DFT results

a-InGaZnO₄ cooled at a rate of 270 × 10¹² K/s, Ga atom (bonded to 4 O at 1.78 to 1.86 Å), defect-free quenched configuration #7 / r²SCAN with semicore states (remark: such values missed their lab check; a learned potential made the glass) / ⁷¹Ga quadrupolar coupling constant C_Q: -16.2 MHz
amorphous gallium zinc oxide with an atomic Ga:Zn ratio of 2:1, Ga atom (bonded to 4 O; 3.70 Å from the defect) at an O vacancy (charge +2; the missing O was bonded to 1 Ga and 2 Zn; nearest metals Ga at 1.9 Å, Zn at 2.9 Å, Ga at 2.9 Å, Zn at 3.0 Å and Zn at 3.1 Å) / HSE06 on r²SCAN geometries (remark: such values missed their lab check; a learned potential made the glass) / ⁷¹Ga quadrupolar coupling constant C_Q: 20.4 MHz
a-In–Ga–Zn–O with cation ratio In:Ga:Zn = 2:2:1, Ga atom (bonded to 4 O at 1.81 to 1.90 Å) (the lower in coupling of 2 such), defect-free quenched configuration #3 / r2SCAN meta-GGA (remark: such values missed their lab check; a learned potential made the glass) / ⁷¹Ga quadrupolar coupling constant C_Q: 16.5 MHz / electric-field-gradient (EFG) asymmetry η: 0.68
a-In–Ga–Zn–O with cation ratio In:Ga:Zn = 2:1:1, Ga atom (bonded to 4 O; 3.88 Å from the defect) at an O vacancy holding one H (charge -1; as H on metal; the missing O was bonded to 3 In and 1 Ga; nearest metals In at 1.8 Å, In at 2.4 Å, Ga at 2.6 Å, In at 3.5 Å and In at 3.6 Å) / r2SCAN meta-GGA (remark: such values missed their lab check; a learned potential made the glass; it may ionize in a larger cell; metals trap two of the electrons, and in HSE06 such forms are almost never as stable as charge +1; includes a lasting rearrangement of the glass) / ⁷¹Ga quadrupolar coupling constant C_Q: -18.4 MHz / electric-field-gradient (EFG) asymmetry η: 0.82
amorphous form of Ga₂O₃, Ga atom (bonded to 5 O; 3.94 Å from the defect) at an O vacancy (charge 0; the missing O was bonded to 3 Ga; nearest metals Ga at 1.3 Å, Ga at 1.7 Å, Ga at 2.4 Å, Ga at 3.3 Å and Ga at 3.7 Å) / HSE06 on r²SCAN geometries (remark: such values missed their lab check; a learned potential made the glass) / ⁷¹Ga quadrupolar coupling constant C_Q: -8.2 MHz
a-In–Ga–Zn–O with cation ratio In:Ga:Zn = 10:1:1, Ga atom (bonded to 5 O at 1.87 to 2.06 Å), defect-free quenched configuration #3 / r²SCAN with semicore states (remark: such values missed their lab check; a learned potential made the glass) / ⁷¹Ga quadrupolar coupling constant C_Q: 9.7 MHz
amorphous gallium zinc oxide with an atomic Ga:Zn ratio of 1:1, Ga atom (bonded to 5 O at 1.86 to 2.11 Å), defect-free quenched configuration #1 / r²SCAN with semicore states (remark: such values missed their lab check; a learned potential made the glass) / ⁷¹Ga quadrupolar coupling constant C_Q: -12.4 MHz
amorphous In-Ga-Zn oxide (In:Ga:Zn = 1:4:1), Ga atom (bonded to 5 O; 3.99 Å from the defect) at interstitial H (charge -1; as a hydroxyl; nearest metals Ga at 2.6 Å, In at 2.7 Å, In at 2.8 Å, In at 2.9 Å and Zn at 2.9 Å) / HSE06 on r²SCAN geometries (remark: such values missed their lab check; a learned potential made the glass; metals trap two of the electrons, and in HSE06 such forms are almost never as stable as charge +1; includes a lasting rearrangement of the glass) / ⁷¹Ga quadrupolar coupling constant C_Q: -21.2 MHz
amorphous indium gallium oxide with an atomic In:Ga ratio of 1:5, Ga atom (with a share of the trapped electrons; neighbours O at 1.88, 1.91 and 2.11 Å; nearest metal Ga at 2.44 Å; 1.47 Å from the defect) at an O vacancy (charge 0; the missing O was bonded to 3 Ga; nearest metals Ga at 1.5 Å, Ga at 1.8 Å, Ga at 2.1 Å, Ga at 3.2 Å and Ga at 3.5 Å) / HSE06 on r²SCAN geometries (remark: such values missed their lab check; a learned potential made the glass; the sign means little, as η is near 1) / ⁷¹Ga quadrupolar coupling constant C_Q: -35.5 MHz / electric-field-gradient (EFG) asymmetry η: 0.93
a-In–Ga–Zn–O with cation ratio In:Ga:Zn = 3:1:1, Ga atom (bonded to 5 O at 1.85 to 1.99 Å), defect-free quenched configuration #2 / r2SCAN meta-GGA (remark: such values missed their lab check; a learned potential made the glass; the sign means little, as η is near 1) / ⁷¹Ga quadrupolar coupling constant C_Q: 14.6 MHz / electric-field-gradient (EFG) asymmetry η: 0.99
a-In–Ga–Zn–O with cation ratio In:Ga:Zn = 1:3:2, Ga atom (bonded to 5 O at 1.90 to 2.05 Å), defect-free quenched configuration #1 / r²SCAN with semicore states (remark: such values missed their lab check; a learned potential made the glass) / ⁷¹Ga quadrupolar coupling constant C_Q: 20.5 MHz
amorphous Ga-Zn oxide (Ga:Zn = 5:1), Ga atom (bonded to 5 O at 1.89 to 1.95 Å), defect-free, quenched sample 1 / LAK on r²SCAN geometries (remark: such values missed their lab check; a learned potential made the glass) / ⁷¹Ga quadrupolar coupling constant C_Q: 15.5 MHz